Computed values

We ran r²SCAN on Zn9Cu2Sr [I41/amd] and found that its G is 51 GPa and its E is 128 GPa.